First-principles data

formula & symmetry & system & functional & formation energy [eV per atom] \\
\hline
HfZrSeS5 & Pm & atomically thin sheet, 1-layer slab & PBE+D3(BJ) & -1.29 \\